Q: What does PBEsol give for a La2Pd6Al(0001) slab in #166 (thickness t = 11.6 Å)?
A: The density of states within about 0.2 eV of the Fermi energy is 0.345 states/eV per atom.